HgGaAlTe$_{4}$ [I$\bar{4}$] by r2SCAN+rVV10 -> electron eff. mass (ab plane) 0.24 m_e, m$_{e}$* along c 0.60 m_e